{"compound": "hydroxylated hexagonal La₂O₃(0001) with a surface OH concentration of 10.0 × 10¹⁴ cm⁻²", "system": "Cl atom (bonded to Mo, and to La of the surface; accepting 2 H bonds from O) of intact adsorbed MoO2Cl2, coverage 0.83 × 10¹⁴ cm⁻²", "method": "HSE06 ΔSCF on r2SCAN+rVV10 geometries", "remark": "not checked against measurements; one of several forms of this termination; the surface is metastable, as it has a lower form; partly dissociated, with a bond stretched by over 18%; a bond of the surface opens; a little less sure, as it converged slowly", "EB(Cl 2p3/2) − EB(Cl 2p3/2, Cl bonded to Mo in MoO₂Cl₂ gas) [eV]": -4.68}
{"compound": "clean Al(111)", "system": "Cl atom (in Cl2HSi; bonded to Si) of reacted SiHCl3 (split into Cl2HSi (on Al) and Cl (on Al)), coverage 0.91 × 10¹⁴ cm⁻²", "method": "r2SCAN ΔSCF on r2SCAN+rVV10 geometries", "remark": "not checked against measurements; other products may be lower", "ΔBE(Cl 2p3/2) vs. Cl bonded to Si in SiHCl₃(g) (adsorbate-free surface work function Φ added) [eV]": -3.21, "Cl 2p3/2 BE shift, initial-state part (adsorbate-free surface WF added, reference: Cl bonded to Si in gas-phase SiHCl₃) [eV]": -0.89, "electronic relaxation part of the work-function-corrected chlorine 2p3/2 XPS shift vs. Cl attached to Si in SiHCl₃ vapour (Φ of the adsorbate-free surface added) [eV]": -2.32}